Q: What does DFT-HSE06 give for Cs12Hg11GeSb12Se36 (Cm)?
A: The net spin moment is 0.00 Bohr magnetons per atom.

Task: estimate the r2SCANh result for Ag₈Cd₃Zn₁₂Ga₈SnS₃₂ (P1, no. 1).
Answer: net spin moment 0.00 Bohr magnetons per atom

Task: estimate the r2SCAN+rVV10 result for BaCdSe2 (Pnma).
Answer: net spin moment 0.00 Bohr magnetons per atom

Q: What does r2SCAN+U give for CuMg2V2O8 (P21/c) (remark: the magnetic order is undecided)?
A: The net spin moment is 0.08 Bohr magnetons per atom.

Task: estimate the DFT-HSE06 result for SrH(OH) (P21/m).
Answer: net spin moment 0.00 Bohr magnetons per atom

Q: What does DFT-r2SCAN give for Ca5MgO6 (C2/m)?
A: The net spin moment is 0.00 Bohr magnetons per atom.

Task: estimate the DFT-r2SCAN result for NaHf3N4 (Cmmm).
Answer: net spin moment 0.00 Bohr magnetons per atom

Q: What does DFT-r2SCAN give for W₁₅Ru₄₈Al (Fmm2, no. 42)?
A: The net spin moment is 0.00 Bohr magnetons per atom.

Q: What does DFT (LDA) give for PbGe7 (P-43m)?
A: The net spin moment is 0.00 Bohr magnetons per atom.

Q: What does DFT-HSE06 give for PbTe₅O₁₁ (C2/c, no. 15)?
A: The net spin moment is 0.00 Bohr magnetons per atom.

Q: What does DFT-r2SCAN give for NiRh₈ (I4/mmm, no. 139)?
A: The net spin moment is 0.00 Bohr magnetons per atom.

Task: estimate the r2SCAN+rVV10 result for HoInTe₂ (R3̄m, no. 166) (remark: 4f moments left out).
Answer: net spin moment 0.00 Bohr magnetons per atom

Q: What does DFT-r2SCAN give for KOCN (Ima2, no. 46)?
A: The net spin moment is 0.00 Bohr magnetons per atom.

Task: estimate the DFT-r2SCAN result for Mg₃Ni₄Si₄N₃ (I4/mmm, no. 139).
Answer: net spin moment 0.00 Bohr magnetons per atom

Task: estimate the DFT-HSE06 result for CdZnTe2 (I-42d).
Answer: net spin moment 0.00 Bohr magnetons per atom

Task: estimate the DFT-r2SCAN result for EuSi (Cmcm, no. 63).
Answer: net spin moment 3.58 Bohr magnetons per atom

Q: What does DFT-r2SCAN give for Zr₅Ge₂Sb₂ (Cmce, no. 64)?
A: The net spin moment is 0.00 Bohr magnetons per atom.

Q: What does DFT-r2SCAN give for FeAl₃ (P4₂/mnm, no. 136)?
A: The net spin moment is 0.00 Bohr magnetons per atom.

Q: What does DFT-r2SCAN give for Hf6IrN4 (Cmcm)?
A: The net spin moment is 0.00 Bohr magnetons per atom.

Q: What does DFT-PBEsol give for MgV₆₄Si₃₁C₃₂ (P6̄m2, no. 187)?
A: The net spin moment is 0.00 Bohr magnetons per atom.

Task: estimate the r2SCAN+rVV10 result for HfTe (R3̄m, no. 166) (remark: the magnetic order is undecided).
Answer: net spin moment 0.14 Bohr magnetons per atom

Q: What does r2SCAN+rVV10 give for Zn₂Sn₂Sb₃N (C2, no. 5)?
A: The net spin moment is 0.00 Bohr magnetons per atom.

Task: estimate the DFT-r2SCAN result for Mg₂Sn₃O₈ (P6₃mc, no. 186).
Answer: net spin moment 0.00 Bohr magnetons per atom

Q: What does DFT-r2SCAN give for NbO(AsO4) (P4/nmm)?
A: The net spin moment is 0.00 Bohr magnetons per atom.